Computed values

Calculations on AgAcPb2Se4 (space group I4/mmm) (on the lattice of NaAcPb2Se4) with hybrid DFT (HSE06) yield a calculated energy gap of 1.24 eV.
Calculations on γ-Ge2SiN4 (+3% biaxial strain in the (111) plane) with DFT (PBEsol) yield a lowest zone-center optical phonon frequency (negative if imaginary) of 130.9 1/cm, an average κL at 300 K of 26.32 W/m·K, a κL perpendicular to c at 300 K of 24.86 W/m·K, a c-axis phonon thermal conductivity κph at T = 300 K of 29.25 W/m·K and an average lattice thermal conductivity of the isotopically pure crystal at 300 K of 27.48 W/m·K.
With DFT (r2SCAN), we obtain for LaZrSbO6 (space group P312) a V/N of 14.5 Å3/atom.
Calculations on BaV2O6 (space group C2/m) with hybrid DFT (HSE06) yield a calculated energy gap of 4.60 eV.
With PET-OMat-S (machine-learned potential), we obtain for Sc4Pd3PtBi4 (space group P-43m) a polycrystalline longitudinal elastic wave velocity vl of 3.882 km s⁻¹, a speed of sound (shear waves, polycrystal) of 2.083 km s⁻¹ and a Debye temperature from elastic constants of 243.1 K.
With DFT-LDA, we obtain for TiAg (space group Pmma) a total magnetic moment per atom of 0.22 μB per atom.
With PET-OMAD-S (machine-learned potential), we obtain for ZrTa2Nb2 (space group C2/m) a lowest zone-center optical phonon frequency (negative if imaginary) of 76.56 1/cm.
Calculations on Cs2PbCl2At2 (space group I4/mmm) with PET-MAD-S 1.6 (machine-learned potential) yield a lowest zone-center optical phonon frequency (negative if imaginary) of 28.82 1/cm.
With DFT (PBEsol), we obtain for ordered In0.2Al0.8Sb (space group Imm2) (+3% biaxial strain in the (001) plane, other dimensions held) a calculated minimum direct band gap of 0.601 eV.
Calculations on CaMgNi4 (space group F-43m) with PET-OMat-S (machine-learned potential) yield a V/N of 14.3 Å3/atom.
Calculations on Ag2HgGeTe4 (space group I-4) with MS1 yield a V/N of 31.6 Å3/atom.
With rMS-RPBEl, we obtain for Li3Zn (space group Fm-3m) an enthalpy of formation of -0.07 eV/atom.